Q: What does r²SCAN+rVV10 give for the polar Pca2₁ phase of Hf0.5Zr0.5O2 with 3.12 cat.% Co and compensating vacancies on 1.56% of O sites (zero stress, single Zr16Hf15CoO63 SQS, single domain, axis 1 ∥ long axis, axis 3 ∥ P (fluorite reference))?
A: The frozen-ion piezoelectric constant e33 is 0.61 C/m², the internal-relaxation part of the piezoelectric stress coefficient e33 is -1.99 C/m² and the elastic constant C33 without internal-strain relaxation is 432 GPa.

Q: What does r²SCAN-D4/SMD//B3LYP-D4 give for the aqueous cleavage of the Si-O bond of Si(CH3)3-OSi(OH)3 (a cluster model of a silylated oxide or low-k film) by F⁻ with NH4⁺ (associative route in 1 M pre-associated etchant with 3 extra explicit solvent waters) (remark: this method missed its lab check)?
A: The ΔG of the reactant complex vs. separated reactants (25 °C) is 7.0 kJ/mol, the Gibbs free energy change at 25 °C from the separated reactants to transition state 1 (Si-F bond-forming step) is 78.4 kJ/mol, the G(adduct intermediate) − G(separated reactants) at 25 °C is 75.8 kJ/mol, the Gibbs energy at 25 °C of the second transition state, where the silicon–oxygen bond breaks, referenced to infinitely separated reactants is 85.9 kJ/mol and the ΔG of the product complex vs. separated reactants (25 °C) is 31.7 kJ/mol.

Task: estimate the PBE0-D3(BJ) result for gaseous Co(OAc)2.
Answer: energy of the doublet relative to the quartet 49.6 kJ/mol

Task: estimate the r²SCAN+rVV10 result for PCl3 on p(2×2)-O/Ir(111), 0.25 ML O in fcc hollows (molecular adsorption, coverage 0.98 nm⁻²) (remark: at best metastable, as a reacted form is lower in r2SCAN+rVV10).
Answer: net charge of the adsorbed species by Bader partitioning 0.22 e and adsorbate-induced work-function shift, Δφ -0.41 eV